DFT-HSE06 predicts that Sr on Hf's site next to Ti on Hf's site in HfO2 (Pca21) (remark: shallow levels aren't counted) has a lowest stable charge of -4 e.